crystal, symmetry, theory, remark, result
molybdenum(III) iodide (MoI3), P63/mcm, rev-vdW-DF2, has imaginary modes; open d shells are described poorly without a U, nearest I–Mo separation 2.788 Å; nearest-neighbour Mo-Mo distance 3.237 Å
MoO2I2, C2/c, rev-vdW-DF2, has imaginary modes, nearest I–Mo separation 2.724 Å; nearest I–O separation 3.296 Å; nearest Mo–O separation 1.758 Å; nearest-neighbour O-O distance 2.655 Å